Calculated properties

r2SCAN+rVV10 gives the (001) surface of Ac2PtN3 [Immm] a specific surface energy of 1.45 J/m^2. r²SCAN gives the (001) surface of BaSc2OsGe [P4/nmm] a specific surface energy of 0.26 J/m^2.